an isolated slab of 6 cation layers cleaved from bulk rutile TiO₂ (P42/mnm) along the (101) plane (without adsorbed species) was studied in HSE06 on r²SCAN+rVV10 geometries (remark: not checked against measurements; these methods wrongly put other TiO2 phases below rutile), where its energy relative to bulk rutile (P42/mnm) equals 290.2 meV per cation.